Crystal; Case; Functional; Remark; Result
W on Ga's site with added H near the interface of amorphous SiO2 on amorphous InGaZnO4 (model 2); 2.5 Å into the amorphous InGaZnO4 from interface 1; TASK; "one site in one model; a metastable level in HSE06; the glass itself may hold the carrier; the passivant doesn't stay bonded at the defect; includes a wider rearrangement of the stack; an unsure charge correction; its depth differs with its charge; the same calculation in HSE06 missed its lab check"; transition level above valence band of amorphous InGaZnO4 (+3/+2) 1.80 eV
Al substituting for Ga, with F added, near the a-Al₂O₃/a-InGaZnO₄ interface; 2.2 angstroms inside the InGaZnO₄ (amorphous) from interface 1; DFT (r2SCAN); "one site in one model; the glass itself may hold the carrier; an unsure charge correction; the same calculation in HSE06 missed its lab check"; transition level above valence band of amorphous InGaZnO4 (+1/-1) 0.08 eV
vacant O site near the boundary between non-crystalline HfO₂ and non-crystalline InGaZnO₄; 1.1 angstroms inside the HfO₂ (amorphous) from interface 1; HISS; "one site in one model; one charge is only metastable; the same calculation in HSE06 missed its lab check"; transition level above valence band of amorphous InGaZnO4 (+1/0) 4.74 eV